First-principles data

When Ba3Pb2(BO3)3Br in C2221 is calculated with DFT-r2SCAN, the electrons per atom (filled shells, B 2p) is 1.1, the band centre from the valence band top (filled shells, B 2p) is -4.54 eV, the electrons per atom (filled shells, O 2p) is 5.1, the band centre from the valence band top (filled shells, O 2p) is -2.98 eV, the electrons per atom (filled shells, Br 4p) is 5.6 and the band centre from the valence band top (filled shells, Br 4p) is -2.18 eV.
We ran DFT-r2SCAN on orthorhombic Al3Cu2Fe in #65 and found that its electrons per atom (filled shells, Fe 3d) is 7.1, its band centre from the Fermi level (filled shells, Fe 3d) is -1.95 eV, its electrons per atom (filled shells, Cu 3d) is 9.7, its band centre from the Fermi level (filled shells, Cu 3d) is -4.26 eV, its electrons per atom (filled shells, Al 3p) is 2.5 and its band centre from the Fermi level (filled shells, Al 3p) is -4.46 eV.
We ran r²SCAN+rVV10 on monoclinic AsAuO2 in #5 and found that its electrons per atom (filled shells, Au 5d) is 9.5, its band centre from the valence band top (filled shells, Au 5d) is -3.48 eV, its electrons per atom (filled shells, As 4s) is 1.0, its band centre from the valence band top (filled shells, As 4s) is -10.43 eV, its electrons per atom (filled shells, As 4p) is 1.7 and its band centre from the valence band top (filled shells, As 4p) is -6.25 eV.
When tetragonal Al2Ga2La in #129 is calculated with DFT-r2SCAN, the electrons per atom (filled shells, Ga 4p) is 2.2, the band centre from the Fermi level (filled shells, Ga 4p) is -3.51 eV, the electrons per atom (filled shells, Al 3p) is 2.0 and the band centre from the Fermi level (filled shells, Al 3p) is -4.03 eV.
When monoclinic C10H7N3O5Zn in #9 is calculated with r²SCAN+rVV10, the electrons per atom (filled shells, N 2p) is 3.4, the band centre from the valence band top (filled shells, N 2p) is -4.84 eV, the electrons per atom (filled shells, H 1s) is 0.6 and the band centre from the valence band top (filled shells, H 1s) is -6.22 eV.
We ran DFT-r2SCAN on Cr2Pd4Au3 in C2/m and found that its electrons per atom (filled shells, Cr 3d) is 4.9, its band centre from the Fermi level (filled shells, Cr 3d) is -1.60 eV, its electrons per atom (filled shells, Pd 4d) is 9.4, its band centre from the Fermi level (filled shells, Pd 4d) is -2.52 eV, its electrons per atom (filled shells, Au 5d) is 9.7 and its band centre from the Fermi level (filled shells, Au 5d) is -4.47 eV.
When Nb2AlC MAX phase in P63/mmc is calculated with DFT-r2SCAN, the electrons per atom (filled shells, Nb 4d) is 4.1, the band centre from the Fermi level (filled shells, Nb 4d) is -3.18 eV, the electrons per atom (filled shells, Al 3p) is 2.1, the band centre from the Fermi level (filled shells, Al 3p) is -3.00 eV, the electrons per atom (filled shells, C 2p) is 3.1 and the band centre from the Fermi level (filled shells, C 2p) is -4.70 eV.
When orthorhombic La2Te5YZn in #36 is calculated with r²SCAN+rVV10, the electrons per atom (filled shells, Te 5s) is 1.7, the band centre from the Fermi level (filled shells, Te 5s) is -12.35 eV, the electrons per atom (filled shells, Te 5p) is 4.6 and the band centre from the Fermi level (filled shells, Te 5p) is -3.88 eV.
When cubic CuRh2Zr in #225 is calculated with DFT-r2SCAN, the electrons per atom (filled shells, Zr 4d) is 2.9, the band centre from the Fermi level (filled shells, Zr 4d) is -2.92 eV, the electrons per atom (filled shells, Rh 4d) is 8.4, the band centre from the Fermi level (filled shells, Rh 4d) is -2.39 eV, the electrons per atom (filled shells, Cu 3d) is 9.7 and the band centre from the Fermi level (filled shells, Cu 3d) is -2.13 eV.
We ran r²SCAN+rVV10 on monoclinic C7H14AgF3O3S4Si in #4 and found that its electrons per atom (filled shells, F 2p) is 5.1 and its band centre from the valence band top (filled shells, F 2p) is -7.20 eV.
We ran DFT-r2SCAN on tetragonal Ni2P4Sr in #139 and found that its electrons per atom (filled shells, Ni 3d) is 8.9, its band centre from the Fermi level (filled shells, Ni 3d) is -2.57 eV, its electrons per atom (filled shells, P 3p) is 3.7 and its band centre from the Fermi level (filled shells, P 3p) is -4.76 eV.
When monoclinic Ag2Ba2In3 in #12 is calculated with DFT-r2SCAN, the electrons per atom (filled shells, Ba 5p) is 6.0, the band centre from the Fermi level (filled shells, Ba 5p) is -14.25 eV, the electrons per atom (filled shells, Ag 4d) is 9.8, the band centre from the Fermi level (filled shells, Ag 4d) is -5.14 eV, the electrons per atom (filled shells, In 5s) is 1.4 and the band centre from the Fermi level (filled shells, In 5s) is -5.39 eV.